Simulation summary

Task: estimate the HSE06 hybrid DFT result for a Nb(Sc) center in wolframite-type ScTaO4 (P2/c) (1 in 4).
Answer: ΔE_sub 4.37 eV

Q: What does r2SCAN+D3(BJ) give for a Cd(Cu) center in CuIn2PSe2 (I-4m2) (1 in 5)?
A: The ΔE_sub is 0.16 eV.